Simulation summary

Q: What does SOGGA give for orthorhombic WZrO4 (Imm2)?
A: The E_f is -2.3 eV/atom.

Task: estimate the DFT (PBEsol) result for rhombohedral BeZn3TeS3 (R3m).
Answer: E_f -0.7 eV/atom

Task: estimate the DFT (r2SCAN) result for monoclinic ZrMoGe2Si2 (C2/m).
Answer: E_f -0.2 eV/atom

Q: What does optB86b-vdW give for InSn (P63/mmc)?
A: The E_f is 0.1 eV/atom.

Task: estimate the r²SCAN+rVV10 result for tetragonal VNbC2 (I41/amd) (remark: doubtful: it includes the strain energy of another functional's geometry).
Answer: E_f -0.6 eV/atom

Q: What does r²SCAN+D3(BJ) give for monoclinic TaNbCSe2 (C2/m)?
A: The E_f is -0.9 eV/atom.

Task: estimate the GAM result for orthorhombic sodium gallium hydride (Cmcm).
Answer: E_f -0.1 eV/atom

Q: What does RPA@r²SCAN give for trigonal Ba2LaS3 (P-3m1)?
A: The E_f is -2.4 eV/atom.

Task: estimate the DFT-LDA result for tetragonal Ru2Pt (I4/mmm) (remark: doubtful: it includes the strain energy of another functional's geometry).
Answer: E_f 0.0 eV/atom

Task: estimate the vdW-DF3-opt1 result for GeInF5 (C2/c) (remark: doubtful: it includes the strain energy of another functional's geometry).
Answer: E_f -2.4 eV/atom

Q: What does hybrid DFT (HSE06) give for monoclinic InGaBP3 (Cm) (remark: doubtful: it includes the strain energy of another functional's geometry)?
A: The E_f is -0.2 eV/atom.

Task: estimate the rVV10 result for MgTiZnGa (Pmmm).
Answer: E_f -0.2 eV/atom